HSE06 hybrid DFT gives the (110) surface of Ga2GeSe (I-42d) (4.0 Å film) a conduction band minimum below the vacuum level of 3.55 eV.
r2SCAN meta-GGA gives a (110)-oriented surface of RbUAuSe3 (Cmcm) (thickness t = 7.9 Å) a conduction band minimum below the vacuum level of 3.99 eV.
HSE06 hybrid DFT predicts that the (010) surface of BeGeN2 (Pna21) (8.9 Å film) has a conduction band minimum below the vacuum level of 2.90 eV.
r2SCAN+D3(BJ) predicts that a (100)-oriented surface of Sr2TiO3F2 (P4/nmm) (thickness t = 9.4 Å) has a conduction band minimum below the vacuum level of 2.52 eV.
HSE06+D3(BJ) predicts that an isolated sheet of HfTeSe4 (P2/m) (3-layer-thick film) has a conduction band minimum below the vacuum level of 4.51 eV.
DFT (PBEsol) predicts that a (110) surface slab of LaCN2F (≈13-Å-thick layer with the outermost F substituted by H, indices in the ordered crystal's lattice basis) has a conduction band minimum below the vacuum level of 2.61 eV.
HSE06 hybrid DFT gives a (110)-oriented surface of Ca2Hf3O8 (C2/m) (thickness t = 10.9 Å) a conduction band minimum below the vacuum level of 1.72 eV.
DFT (PBEsol) predicts that a (110)-oriented surface of B2CS (I-42d) (thickness t = 8.8 Å) has a conduction band minimum below the vacuum level of 4.34 eV.
r2SCAN+D3(BJ) gives a sheet of SiBiTe3 (R-3) (3 layers) a conduction band minimum below the vacuum level of 3.89 eV.
HSE06 hybrid DFT predicts that a (110)-oriented surface of ZrNbO4 (I41md) (thickness t = 4.8 Å) (remark: doubtful) has a conduction band minimum below the vacuum level of 3.27 eV.
r2SCAN meta-GGA gives a (11-20)-oriented surface of CdZn4S2Se3 (R3m) (thickness t = 7.9 Å) a conduction band minimum below the vacuum level of 3.72 eV.
PBEsol+D3(BJ) gives an isolated sheet of PH4Br (P4/nmm) (3-layer-thick film) a conduction band minimum below the vacuum level of 2.63 eV.
r2SCAN meta-GGA gives a (11-20)-oriented surface of Sr3Bi2 (P-3m1) (thickness t = 14.1 Å) a conduction band minimum below the vacuum level of 2.87 eV.
DFT (PBEsol) gives a (010)-oriented surface of InGaAl3P5 (Imm2) (thickness t = 7.8 Å) a conduction band minimum below the vacuum level of 4.34 eV.
HLE17 gives a (10-10)-oriented surface of In2AlAs3 (P63mc) (thickness t = 3.6 Å) a conduction band minimum below the vacuum level of 4.36 eV.
HISS+SOC gives the (100) surface of stannite Ag2CdGeSe4 (I-42m) (11.7 Å film) a conduction band minimum below the vacuum level of 4.90 eV.
DFT-LDA predicts that an isolated sheet of AgBSe2 has a conduction band minimum below the vacuum level of 4.15 eV.
rVV10 predicts that a (100) surface slab of Pb2SnS3 (approx. thickness: 8 Å, orientation: {110} (parent cubic basis), substitution: Zn for outermost Pb) has a conduction band minimum below the vacuum level of 4.44 eV.
DFT (PBEsol) predicts that the (100) surface of CaLa2ThN4 (I4/mmm) (12.8 Å film) has a conduction band minimum below the vacuum level of 2.04 eV.
HSEsol predicts that the (11-20) surface of NaICl2 (P63/mmc) (10.9 Å film) has a conduction band minimum below the vacuum level of 3.95 eV.
HLE16 predicts that an isolated sheet of InGa2Te3 (Cm) (2-layer-thick film) (remark: doubtful) has a conduction band minimum below the vacuum level of 4.68 eV.
r2SCAN+rVV10 gives a (010)-oriented surface of Pb3SnS4 (P21/m) (thickness t = 10.3 Å) a conduction band minimum below the vacuum level of 3.66 eV.
r2SCAN meta-GGA gives a (100)-oriented surface of Ge5Si (P21) (11.8 Å thick hydrogen-passivated film) a conduction band minimum below the vacuum level of 3.76 eV.
mBEEF predicts that neutral antisite sulfur on the hafnium sublattice in a sheet of Hf2TiS6 (36 atoms/cell) (remark: doubtful) has a conduction band minimum below the vacuum level of 5.45 eV.